DFT results

the erbium cobalt germanide ErCo6Ge6 [P6/mmm, no. 191] was studied in r2SCAN, where its nearest-neighbour spacing d(Ge–Ge) equals 2.41 angstrom, its d$_{NN}$(Co–Ge) equals 2.42 angstrom and its d$_{NN}$(Er–Ge) equals 2.68 angstrom.

rhombohedral Ni$_{15}$O$_{16}$ [No. 166] was studied in r2SCAN+U, where its d$_{NN}$(Ni–O) equals 1.95 angstrom.

Within r2SCAN, orthorhombic MnNi$_6$Al$_5$ [No. 65] is found to have a d$_{NN}$(Ni–Al) of 2.46 angstrom and a d$_{NN}$(Mn–Ni) of 2.50 angstrom.

Within r2SCAN, orthorhombic SmNiSi$_2$ [No. 63] is found to have a d$_{NN}$(Ni–Si) of 2.28 angstrom and a d$_{NN}$(Sm–Si) of 3.06 angstrom.